Simulation summary

formula	system	functional	remark	energy relative to the polar Pca21 phase [meV per formula unit]
yttrium–scandium co-doped tetragonal Hf0.5Zr0.5O2 (P42/nmc), on 6.25% and 6.25% of cation sites respectively, with 3.12% of O sites vacant as compensation	unstressed, disorder represented by a single Hf14Zr14Y2Sc2O62 quasirandom cell	DFT (r2SCAN)	the same calculation in r2SCAN+rVV10 missed its lab check; the polar phase is strongly distorted	1.6
Ti-doped orthorhombic Pbcn Hf0.5Zr0.5O2 with 3.12% of cation sites doped	unstressed, disorder represented by a single Zr16Hf15TiO64 quasirandom cell	DFT (r2SCAN)	not checked against measurements	37.7
(Sc, Nb) co-doped monoclinic ZrO2 (P21/c) with 6.25% Sc and 6.25% Nb on the cation sites	unstressed, disorder represented by a single Zr28Sc2Nb2O64 quasirandom cell	r2SCAN+rVV10	not checked against measurements	-34.5
P21/c-phase ZrO2 with 6.25% of the cation sites taken by Ga and 3.12% of the anion sites taken by F	unstressed, disorder represented by a single Zr30Ga2O62F2 quasirandom cell	DFT (r2SCAN)	not checked against measurements	-41.5
antipolar orthorhombic (Pbca) ZrO2 with Cr on 6.25% of the cation sites and compensating vacancies on 1.56% of the O sites	stress-free, one quasi-random Zr30Cr2O63 cell	r2SCAN+rVV10	not checked against measurements	-6.2
Mn:ZrO2 in the antipolar Pbca phase, 3.12 cation% Mn, with compensating V_O on 1.56% of O sites	unstressed, disorder represented by a single Zr31MnO63 quasirandom cell	r2SCAN+rVV10	not checked against measurements	-10.9
yttrium–gallium co-doped tetragonal ZrO2 (P42/nmc), on 6.25% and 6.25% of cation sites respectively, with 3.12% of O sites vacant as compensation	unstressed, disorder represented by a single Zr28Y2Ga2O62 quasirandom cell	DFT-PBEsol	the same calculation in r2SCAN+rVV10 missed its lab check	-29.5
tetragonal (P42/nmc) phase of Hf0.5Zr0.5O2 doped with Lu on 6.25% of cation sites, with 1.56% of the O sites vacant for charge compensation	unstressed, disorder represented by a single Hf15Zr15Lu2O63 quasirandom cell	DFT-PBEsol	the same calculation in r2SCAN+rVV10 missed its lab check	23.3
tetragonal (P42/nmc) HfO2 with Cd on 9.38% of the cation sites and compensating vacancies on 4.69% of the O sites	stress-free, one quasi-random Hf29Cd3O61 cell	DFT (LDA)	the same calculation in r2SCAN+rVV10 missed its lab check; the tetragonal cell is distorted, and is tetragonal only on average	-14.3
antipolar orthorhombic ZrO2 (space group Pbca) in which aluminum and titanium substitute for 12.5% and 6.25% of the cations, respectively, and 3.12% of the oxygen sites are left empty to compensate	unstressed, disorder represented by a single Zr26Al4Ti2O62 quasirandom cell	DFT-PBEsol	not checked against measurements	12.7
ZrO2:Er (18.8 cat%) in the monoclinic P21/c phase with compensating V_O on 4.69% of sites	unstressed, disorder represented by a single Zr26Er6O61 quasirandom cell	r2SCAN+rVV10	not checked against measurements; the polar phase is strongly distorted; a more distorted form of the stress-free polar phase is lower	-8.7
antipolar orthorhombic (Pbca) ZrO2 with Al on 6.25% of the cation sites, Ge on 3.12% of the cation sites and compensating vacancies on 1.56% of the O sites	stress-free, one quasi-random Zr29Al2GeO63 cell	HSE06 on r2SCAN+rVV10 geometries	not checked against measurements; the polar phase is strongly distorted	31.3